Simulation summary

* SnBiSbTe4, atomically thin sheet: GLLB-SC effective mass of electrons 0.13 m₀
* LuNbO4 (lutetium niobate) (No. 115): mBJ (remark: doubtful) effective mass of electrons 0.90 m₀